Within DFT (PBEsol), a 2-atom Ir cluster on a free monolayer of MoS2, with one top S in 16 missing (unreacted with the surface) (remark: the same calculation in r2SCAN+rVV10 missed its lab check; only one of the forms has an atom in the vacancy) is found to have an energy of the heaped or upright form less the flat-lying form of 3.58 eV.
Within r2SCAN+rVV10//rev-vdW-DF2, the reaction Rh(EtCp)(CO)2(g) + 7 O2(g) → Rh(s) + 7 CO2(g) + 2 CO(g) + 9/2 H2(g) (remark: this method missed its lab check, putting depositions too far uphill) is found to have an electronic reaction energy ΔEr of -25.05 eV, a reaction free energy at 200 °C with each gas at 1 bar of -28.87 eV, a reaction free energy at 300 °C with each gas at 1 bar of -29.51 eV and a reaction free energy at 400 °C with each gas at 1 bar of -30.16 eV.
barium-doped Hf0.5Zr0.5O2 in the polar Pca2_1 phase, Ba on 6.25% of cation sites with compensating V_O on 3.12% of O sites ((111) layer strained biaxially by +2%, random alloy modelled by a single Hf15Zr15Ba2O62 SQS, no domain walls, long axis as 1 and polarization direction as 3, fluorite taken as the nonpolar reference) was studied in DFT-LDA (remark: not checked against measurements; the polar phase is strongly distorted), where its elastic constant C44 equals 76 GPa, its elastic constant C55 equals 61 GPa and its elastic constant C66 equals 73 GPa.
A missing Al atom (VAl) in Al3Li (Pm-3m, no. 221) was studied in PBEsol + transition-state theory with r2SCAN vibrations (remark: the same calculation in r2SCAN missed its lab check on diffusion in compounds; its lowest form is Li vacancy plus Li on Al's site), where its log10 of the defect diffusion coefficient in cm²/s at 300 °C equals -8.7.
An O atom (bonded to 1 Zn at 2.03 Å and 3 In at 2.06 to 2.25 Å; 4.9 Å into the amorphous In3GaZn2O8 from the interface) in a stack of amorphous HfO2 on amorphous In3GaZn2O8 was studied in HSE06 ΔSCF (remark: atoms' shifts narrowly missed their lab check; one small model of the interface), where its oxygen 1s binding energy minus its average over the interior of the amorphous In3GaZn2O8 layer equals 0.25 eV.
The reaction N-H* + Ta(NtBu)(NMe2)3 → N-Ta(NtBu)(NMe2)2* + HNMe2 (Ta(NtBu)(NMe2)3 = (tert-butylimido)tris(dimethylamido)tantalum) on amorphous Si3N4 with 4.3×10¹⁴ cm⁻² NH2 and 4.3×10¹⁴ cm⁻² NH (in-plane cell area 1.16 nm²) was studied in optB88-vdW//r2SCAN+rVV10 (remark: r2SCAN+rVV10 missed its lab check on barriers; crowded by its periodic images; its edge-sharing tetrahedra may be unusually reactive; one patch of a glass that a learned potential made; the slab has a lower form), where its activation barrier from the adsorbed state equals 0.57 eV and its transition-state energy relative to the separated reactants equals -0.78 eV.
Within r2SCAN meta-GGA, Zn and Zr co-doped wurtzite AlN (25% and 25% of cation sites, respectively) (no applied stress, one quasirandom Al24Zn12Zr12N48 supercell, single-domain homogeneous reversal by way of the h-BN-type structure) (remark: not checked against measurements) is found to have a polarization reversal barrier of 132.8 meV per formula unit, an energy offset of the reversed-polarization state from the starting state, without dopant migration of -4.4 meV per formula unit and a Ps along c (ΔP/2) of 108.7 μC cm⁻².
the reaction SiH3Cl* → SiH3* + Cl* on Si-terminated NiSi2(111) precovered with 3.3 (EtCp) per nm² (slab cell with a surface area of 1.54 nm²) was studied in r2SCAN+rVV10//rev-vdW-DF2 (remark: the same calculation in rev-vdW-DF2 missed its lab check on clean surfaces' barriers; the layer rearranges into a lower form than its reference; the layer has a lower arrangement that the search missed; the barrier may be too high, as the path starts above the reactants' lowest state; the surface itself rearranges; the search may have missed a lower arrangement of the layer), where its reverse activation energy relative to the separately adsorbed products equals 1.82 eV.
a free-standing (111) film of 2 cation layers cut from polar orthorhombic (Pca21) ZrO2 (polar axis c, 1×2 cell, with 1 × (O²⁻ added on the positive face and O²⁻ taken off on the negative face) per 92 Å² cell, faces named by its polarization as cut) was studied in r2SCAN+rVV10 (remark: not checked against measurements; the film left that phase as it relaxed, and what it became depends on the search), where its relative change in interlayer spacing from the bulk value for cation layers 1 and 2 (layer 1 at the positive face of the polarisation) equals 0.6 %.
Within r2SCAN (VASP), Bi_Si at a single Shockley stacking fault (1SSF) of type (3,1) on (0001) in SiC (carborundum) (P6_3mc, no. 186) (4H polytype, Zhdanov symbol read towards the Si-terminated face, charge state q = +1) (remark: not checked against measurements; uncertain by about 0.005 eV from the potential step across the fault) is found to have a segregation energy (on the site nearest the fault plane, negative if bound, from the bulk's hexagonal site, from the side of the polar fault on which the guest's energy is lower) of 0.082 eV and a segregation energy (on the lowest site near the fault, negative if bound, from the bulk's hexagonal site, from the side of the polar fault on which the guest's energy is lower) of 0.072 eV.
TaPd2 (Immm, no. 71) was studied in r2SCAN meta-GGA (remark: not checked against measurements), where its (ρ₀λ)_a, constant mean free path equals 7.20 ×10⁻¹⁶ Ω m², its (ρ₀λ)_b, constant mean free path equals 8.12 ×10⁻¹⁶ Ω m², its ρλ along the c axis at constant λ equals 19.1 ×10⁻¹⁶ Ω m² and its directionally averaged resistivity–mean free path product, constant-λ approximation equals 9.54 ×10⁻¹⁶ Ω m².
Within r2SCAN+rVV10, isolated Nb atom on substrate-free single-layer h-BN with a 21.8° misorientation tilt boundary of pentagons and heptagons having homonuclear B-B bonds (landing site when arriving from above) (remark: this method missed its lab check) is found to have a height above the mid-plane of the sheet of 2.09 Å.